Simulation summary

Calculations on AcGaO3 [Pm-3m] with G0W0 from r²SCAN yield a quasi-particle gap from single-shot GW of 5.61 eV.
Calculations on Ca3(PO4)2 [R-3m] with G0W0 from r²SCAN yield a quasi-particle gap from single-shot GW of 8.91 eV.